Simulation summary

According to PBE, BiLaO6Sc2 (P3m1) (5 GPa) has a calculated smallest direct gap of 2.120 eV.
According to LDA, AgIn3Sn (Cm) has a density of states within about 0.2 eV of the Fermi level of 0.417 states/eV per atom.